Q: What does a mean-field microkinetic model on optB88-vdW//rev-vdW-DF2 (worse than guessing on published processes) give for thermal ALD of NbSi2 on Si-terminated NbSi2(10-12) using Nb(CH3O)5, SiCl4 and H2 in sequence (doses: 10 Pa for 2 s then 100 Pa for 10 s then 100 Pa for 10 s, with 5 s purges) (remark: this model missed its lab check; growth from the precursor alone may be false; the model has no sink for the precursor's carbon, so any that stays limits growth; saturation is unsure, as dense layers rebuild the surface; no growth of NbSi2, with solid C favoured; that may be false, as this functional puts deposition too far uphill; not yet steady)?
A: The net Nb growth per cycle (100 °C) is 0.00 atoms/nm², the net Si growth per cycle (100 °C) is 0.010 atoms/nm², the net Nb growth per cycle (200 °C) is 0.00 atoms/nm² and the net Si growth per cycle (200 °C) is 0.017 atoms/nm².